Simulation summary

Pm-3m SrHg(110) on P-6m2 MoC(10-10) by r²SCAN+rVV10 → work of separation per unit area 2.28 J/m², minimum distance across the interface d_min 2.43 Å, contact potential difference Φ(film) − Φ(substrate) -2.42 eV
2D heterostructure YOI/SnS by r²SCAN+rVV10 with HSE06 band edges → conduction band offset Ec(top layer) − Ec(bottom layer) 0.475 eV
Rh2P (110) [Fm-3m] on W (110) [Im-3m] by r²SCAN+rVV10 → work of separation per unit area 4.53 J/m², minimum distance across the interface d_min 2.59 Å, contact potential difference Φ(film) − Φ(substrate) -0.107 eV
P42/mnm CrO2(100) on Ia-3 Y2O3(110) by r²SCAN+rVV10 (remark: this method failed a lab check: work of separation) → work of separation per unit area 1.29 J/m²